DFT results

Ti<sub>2</sub>AlN (P6<sub>3</sub>/mmc, no. 194), MAX phase, tensile loading along [10-10] under uniaxial-stress conditions by r²SCAN => interatomic distance of the most elongated Ti-N neighbor pair at 27.5% strain in tension 2.609 Å, interatomic distance of the most elongated Ti-N neighbor pair at 30% strain in tension 2.671 Å